Calculated properties

According to r2SCAN+rVV10, CH4 adsorbed on β-Si3N4(10-10) with 4.5 NH2 and 4.5 NH per nm² (coverage 0.76 per nm², intact) has a shortest nonbonded distance from adsorbate C to surface H of 2.53 Å and a largest change in C-H bond length on adsorption of 0.004 Å.